With r²SCAN, we obtain for La2CrO6 (lanthanum chromium oxide) (C2/c, No. 15) (T/K = 300) a lattice thermal conductivity within one 100 nm grain (a) of 1.5 W/(m K), a lattice thermal conductivity within one 100 nm grain (b) of 2.3 W/(m K) and a lattice thermal conductivity within one 100 nm grain (c) of 2.6 W/(m K).

Calculations on Sr5C4S (Cm, No. 8) with r2SCAN+rVV10 yield a field gradient Vzz (S) of 1.44 ×10²¹ V/m², a field gradient's asymmetry (S) of 0.87, a quadrupole coupling size (S) of 2.41 MHz and a highest NQR line (S) of 1.35 MHz.

Calculations on N on O's site in Al17O21N3 (P1) (site 1a at 0.15 0.9 0.17, in the growth that favours it most) with r2SCAN with HSE06 band edges (remark: further charges may be stable) yield a formation energy with Fermi level in mid gap of 0.85 eV.

With r²SCAN, we obtain for CoPd7 (Fm-3m) a permittivity at 633 nm (ε1) of -15 and a permittivity at 633 nm (ε2) of 20.